We ran DFT-r2SCAN on La$_2$Cd$_7$In$_2$Bi$_9$ [Cm] (spin-unpolarized) and found that its crystal density is 7.82 g/cc, its cohesion energy is 2.27 eV/atom and its DOS(E$_F$) is 0.21 per eV per atom.
We ran DFT-r2SCAN on Na$_2$BiAuO$_4$ [C2/m] and found that its crystal density is 7.10 g/cc and its cohesion energy is 3.51 eV/atom.
When KCu2VO4 [I-42m] (no spin) is calculated with DFT-r2SCAN, the crystal density is 4.63 g/cc and the cohesion energy is 4.76 eV/atom.
Experimentally, MnI2 (CdI2 type, P-3m1) has a density of 5.01 g/cm³ (from X-ray lattice parameters, X-ray diffraction). When MnI$_2$ [Pnnm] is calculated with r2SCAN+U+rVV10, the crystal density is 5.10 g/cc and the formation energy with respect to competing phases is 57 meV atom⁻¹.
We ran DFT-PBE on U$_5$Ge$_3$ [P6$_3$/mcm] and found that its crystal density is 13.53 g/cc, its formation energy with respect to competing phases is 183 meV atom⁻¹, its cohesion energy is 5.36 eV/atom and its DOS(E$_F$) is 2.49 per eV per atom.
When Th$_2$RuTe [P6$_3$/mmc] is calculated with DFT-PBE, the crystal density is 9.91 g/cc, the formation energy with respect to competing phases is -86 meV atom⁻¹, the cohesion energy is 6.32 eV/atom and the DOS(E$_F$) is 0.26 per eV per atom.
When SeO2 (downeyite, P42/mbc) is measured, the density is 4.161 g/cm³ (X-ray). We ran r2SCAN+rVV10 on SeO$_2$ [Pbcm] and found that its crystal density is 4.40 g/cc and its cohesion energy is 3.52 eV/atom.
When Hf$_2$O [P$\bar{3}$m1] is calculated with DFT-HSE06, the crystal density is 13.46 g/cc.
We ran r2SCAN+U on Sr2MnCrO6 [I4/mmm] and found that its crystal density is 5.68 g/cc.
When full-Heusler Fe$_2$TiSi is calculated with DFT-PBE, the crystal density is 6.77 g/cc, the formation energy with respect to competing phases is -124 meV atom⁻¹ and the cohesion energy is 5.61 eV/atom.
When Li$_2$PrZnSb$_2$ [P3m1] is calculated with r2SCAN+rVV10, the crystal density is 5.83 g/cc and the DOS(E$_F$) is 0.342 per eV per atom.
When BiMnO3 (perovskite) is measured, the density is 8.43 g/cm³ (from unit-cell volume). We ran DFT-r2SCAN on BiMnO$_3$ [R3c] and found that its crystal density is 8.44 g/cc, its cohesion energy is 4.48 eV/atom and its DOS(E$_F$) is 0.143 per eV per atom.
When FrMnF$_6$ [Pbca] is calculated with r2SCAN+U, the crystal density is 4.57 g/cc and the formation energy with respect to competing phases is 44 meV atom⁻¹.
When RbMnCl$_4$ [R$\bar{3}$] is calculated with r2SCAN+U, the crystal density is 2.77 g/cc and the formation energy with respect to competing phases is 32 meV atom⁻¹.
When MgMnCl$_4$ [Fdd2] is calculated with r2SCAN+U+rVV10, the crystal density is 2.81 g/cc and the formation energy with respect to competing phases is 16 meV atom⁻¹.
When La$_2$Be$_3$Si$_3$N$_8$ [P3] is calculated with DFT-PBE, the crystal density is 4.30 g/cc, the formation energy with respect to competing phases is 12 meV atom⁻¹ and the cohesion energy is 5.95 eV/atom.
When Pr$_4$Cu$_2$O$_7$ [C2/m] is calculated with DFT-r2SCAN, the crystal density is 6.76 g/cc and the formation energy with respect to competing phases is 31 meV atom⁻¹.
We ran r2SCAN+U on MnNp$_2$O$_6$ [Immm] and found that its crystal density is 9.40 g/cc and its formation energy with respect to competing phases is 91 meV atom⁻¹.
When Ag$_2$CoI$_4$ [I$\bar{4}$2m] is calculated with r2SCAN+U+rVV10, the crystal density is 5.29 g/cc and the formation energy with respect to competing phases is 10 meV atom⁻¹.
When Ti$_2$MnSi$_2$ [Immm] is calculated with DFT-r2SCAN, the crystal density is 4.74 g/cc, the formation energy with respect to competing phases is 53 meV atom⁻¹, the cohesion energy is 5.05 eV/atom and the DOS(E$_F$) is 0.29 per eV per atom.
When Ba2TaMoO6 [Fm-3m] is calculated with DFT-r2SCAN, the crystal density is 7.80 g/cc and the cohesion energy is 6.46 eV/atom.
We ran r2SCAN+U on LiAgFe$_2$O$_4$ [P$\bar{3}$m1] and found that its crystal density is 5.59 g/cc and its formation energy with respect to competing phases is 17 meV atom⁻¹.
When Ca₄PrPd₂Cd₃ [P4/mmm, tetragonal] is calculated with DFT-r2SCAN, the crystal density is 5.57 g/cc, the formation energy with respect to competing phases is 57 meV atom⁻¹ and the DOS(E$_F$) is 0.64 per eV per atom.
When Sr$_2$MnReO$_6$ [P2$_1$/c] is calculated with r2SCAN+U, the crystal density is 6.65 g/cc, the formation energy with respect to competing phases is -25 meV atom⁻¹ and the DOS(E$_F$) is 0.22 per eV per atom.
When elpasolite Rb$_2$KYF$_6$ [Fm$\bar{3}$m] is calculated with DFT-PBE, the crystal density is 3.23 g/cc, the formation energy with respect to competing phases is 29 meV atom⁻¹ and the cohesion energy is 4.66 eV/atom.
When Li$_4$GeO$_4$ [P$\bar{4}$3m] is calculated with DFT-r2SCAN, the crystal density is 3.36 g/cc, the formation energy with respect to competing phases is 136 meV atom⁻¹ and the cohesion energy is 4.41 eV/atom.
In experiments on RhSbSe (P213), the density is 8.56 g/cm³ (pyrite type, 298 K, ordered, X-ray density). We ran DFT-r2SCAN on RhSbSe [P2$_1$3] and found that its crystal density is 8.36 g/cc, its formation energy with respect to competing phases is -126 meV atom⁻¹ and its cohesion energy is 4.14 eV/atom.
We ran DFT-r2SCAN on YNi$_4$Pb [F$\bar{4}$3m] and found that its crystal density is 10.00 g/cc, its cohesion energy is 4.47 eV/atom and its DOS(E$_F$) is 0.86 per eV per atom.
When RbSbF$_6$ [Fm$\bar{3}$m] is calculated with DFT-PBE, the crystal density is 2.47 g/cc and the cohesion energy is 3.85 eV/atom.
When K$_3$BiO$_4$ [P2/c] is calculated with DFT-PBE, the crystal density is 4.47 g/cc and the cohesion energy is 3.49 eV/atom.
We ran DFT-r2SCAN on LaV2B6 [Immm] and found that its crystal density is 5.63 g/cc, its formation energy with respect to competing phases is 54 meV atom⁻¹, its cohesion energy is 6.30 eV/atom and its DOS(E$_F$) is 0.43 per eV per atom.
We ran DFT-PBE on NiSi$_3$P$_4$ [Fmm2] and found that its crystal density is 3.13 g/cc, its formation energy with respect to competing phases is 39 meV atom⁻¹, its cohesion energy is 4.27 eV/atom and its DOS(E$_F$) is 0.10 per eV per atom.